DFT-r2SCAN run on PtGaGe in F4̄3m finished: heat of formation = -0.5 eV per atom
DFT-r2SCAN run on Bi6MoO12 in R-3 finished: heat of formation = -1.5 eV per atom
DFT-PBEsol run on Hf₃TiCrN₄ in Cm finished: heat of formation = -1.5 eV per atom
vdW-DF-C09 run on Sr3CaPt2Pd in R3m finished: heat of formation = -0.7 eV per atom